Calculated properties

Sr2Pt2H [Pmmn], (001) surface | r²SCAN | work function Φ: 2.32 eV